First-principles data

Crystal	Symmetry	Method	Remark	ΔE_mix vs. Pm Bi3GaS3Te3 and Pm Bi3GaS3Se3 [meV atom⁻¹]
Bi3GaS3SeTe2	Pm	LDA	doubtful: it includes the strain energy of another functional's geometry	-0.678